First-principles data

Crystal; Space group; Case; Theory; Remark; ΔE_sub [eV]
PtNi2CuAl4; P4mm; Zn substituting for Al (next to 6 Al and 8 Ni), 1 in 16; r2SCAN+SOC; -; 0.79
tetragonal Br6Rb2Te; I4/m, no. 87; Br-site I (IBr) (1-fold site), 1 out of 24; PBEsol; -; 0.38
monoclinic Al3LaO6; C2/c, no. 15; La-site Hf (HfLa), 1 out of 4; r2SCAN; -; 3.39
In2GaPAs2; Pm; Sn substituting for As (site 4 of 4), 1 in 8; HSE06; doubtful: it includes the strain energy of another functional's geometry; 1.89
trigonal Cu2In3; P-3m1, no. 164; In-site Sn (SnIn) (11-fold site), 1 out of 18; PET-OMat-S (machine-learned potential); -; 0.14
Rh3Zn; I4/mmm; Hg substituting for Zn, 1 in 8; HSE06; doubtful: it includes the strain energy of another functional's geometry; 1.53
hexagonal CuSbYb; P6_3/mmc, no. 194; Cu-site Pd (PdCu), 1 out of 8; MACE-MPA-0 (machine-learned potential); -; -0.57
cubic CuF6Fr2; Fm-3m, no. 225; Cu-site Ag (AgCu), 1 out of 4; r2SCAN-L; doubtful: it includes the strain energy of another functional's geometry; 1.30